Calculations on BaSr3Pb4Bi4S2 in No. 38 with SevenNet-l3i5 (machine-learned potential) yield a lowest zone-center optical phonon frequency (negative if imaginary) of -51.26 cm^-1.